Simulation summary

With TM, we obtain for CaMgO4 [P21/c] (P-1 order with 67% unlike pairs) an energy relative to the P21/c ordering of 0 meV/atom.
Calculations on SnGeSe2 [Pmc21] with TPSS (remark: doubtful: it includes the strain energy of another functional's geometry) yield an energy relative to the P21/c ordering of -0.034 meV/atom.
Calculations on WAlO$_{4}$ [Cmmm] with PET-MAD-S 1.6 (machine-learned potential) yield an energy relative to the P21/c ordering of -106.6 meV/atom.